1. orthorhombic MgCoO2 in Pmmm, No. 47: PBEsol formation energy -1.73 eV/atom